SrTaIr in P4/nmm, (100) surface, 4.5 Å film by r2SCAN -> work function 2.4 eV
Y6RuRh5 in Cmmm by r2SCAN -> density of states within about 0.4 eV of the Fermi level 0.389 states/eV per atom
PtCu6 in I4/mmm, (101) surface, 8.0 Å film by r2SCAN -> density of states within about 0.2 eV of the Fermi level 0.374 states/eV per atom
CaPdCuZn in R3m, (11-20) surface, 4.3 Å film by PBEsol -> calculated band gap 0.0 eV
SnPt3Se8 in C2/m by r2SCAN+rVV10 -> lattice constant a 23.25 Å, lattice constant b 3.747 Å, lattice constant c 6.484 Å
Zr6N2O in Pnnm, (0 0 1)-oriented surface, 9.7 Å thick by HISS -> work function 2.8 eV
LaBiO2Se in P21/m by HSE06 -> volume 21 Å³ per atom
SrMg11Pt in C2/m by HSEsol -> density of states within about 0.4 eV of the Fermi level 0.427 states/eV per atom
KTiS2 in R3m by PET-OMAD-S (machine-learned potential) -> volume 20 Å³ per atom
Ta7NbN4 in P3m1, neutral Ta vacancy (site 5 of 7), 48-atom cell, from the pure elements by HSE06 (remark: doubtful: it includes the strain energy of another functional's geometry) -> formation energy 2.6 eV
MgScRhZn in F-43m, (1 1 0)-oriented surface, 9.0 Å thick by PBEsol -> work function 3.6 eV
Ba2CuZn in P63/mmc by BEEF-vdW (remark: doubtful: it includes the strain energy of another functional's geometry) -> formation energy -0.2 eV per atom
Cd2Si2AsP3 in C2 by r2SCAN+D4 -> mean electron effective mass 0.34 electron masses
hafnon (HfSiO4), Ir incorporated on the Si sublattice (IrSi), 1-in-8 replacement by MS-B86bl (remark: doubtful) -> calculated widest gap near the Fermi level 1.515 eV [lab value: undoped HfSiO4 (amorphous): band gap = 6.0 eV]
Mg3HgSe4 in Pmn21, Ag substituting for Hg, 1 in 4 by r2SCAN -> substitution energy 1.3 eV
HfZrMoN3 in P63mc, neutral Mo antisite on the Zr site (MoZr), 48 atoms per supercell by PBEsol -> density of states within about 0.4 eV of the Fermi level 0.468 states/eV per atom
Sr2Zn6Ga3 in P-62m, (10-10)-oriented surface, 13.3 Å thick by r2SCAN+D3(BJ)-ATM (remark: doubtful: it includes the strain energy of another functional's geometry) -> surface energy 0.9 J/m²
VMo3B4 in Pm by HSE06 -> calculated band gap 0.0 eV
Ti5Ge3 in P63/mcm, Nb incorporated on the Ti sublattice (NbTi) (8-fold site), 1-in-20 replacement by PBEsol -> density of states within about 0.4 eV of the Fermi level 0.737 states/eV per atom
CaPdCuGa2 in I-4m2 by PBEsol -> formation energy -0.5 eV per atom
In2Ga4As3Sb3 in P31m, Al incorporated on the In sublattice (AlIn), 1-in-6 replacement by GAM (remark: doubtful: it includes the strain energy of another functional's geometry) -> substitution energy 0.9 eV
La2Pd4Ge3As in P4mm, neutral As antisite on the Ge site (AsGe) (site 3 of 3), vs. pure elements, 30 atoms/cell by optB88-vdW (remark: doubtful: it includes the strain energy of another functional's geometry) -> formation energy -0.1 eV
Ga3Al4P6Sb in R3m by r2SCAN -> calculated gap between filled and empty levels 0.178 eV
Ga3Al2As5 in I-4m2, (1 0 0)-oriented surface, 8.0 Å thick by HSE03 -> electron affinity 3.9 eV
Cu2Al, (10-10) slab, ~11 Å thick ({211} of the parent cubic lattice), outermost Al replaced by Ag by HSE06 -> calculated band gap 0.0 eV
GeSi5C5Sn in Pm, Sb incorporated on the Sn sublattice (SbSn), 1-in-4 replacement by r2SCAN -> substitution energy 1.3 eV
InGaAs2, (110) slab, approximately 8 Å thick by LDA -> electron affinity 4.0 eV
ZnGeAs2 in P-4m2, Al incorporated on the Ge sublattice (AlGe), 1-in-8 replacement by HSE06 -> density of states within about 0.4 eV of the Fermi level 0.199 states/eV per atom
Ba2TlNbO6 in I4/m, Hg incorporated on the Tl sublattice (HgTl), 1-in-4 replacement by HSE06 (remark: doubtful: a missing or small moment may come from starting with too little spin, or none) -> calculated widest gap near the Fermi level 2.457 eV, calculated gap between filled and empty levels 0.000 eV
UReB4 in Cmmm, (0 1 0)-oriented surface, 4.6 Å thick by rVV10+SOC -> work function 3.6 eV
AgZnAsO4 in I-4, (1 0 0)-oriented surface, 5.0 Å thick by TASK -> electron affinity 2.7 eV
ZrCl, neutral Cl-on-Zr antisite in a sheet, 36-atom cell, Zr-rich by r2SCAN -> formation energy 3.1 eV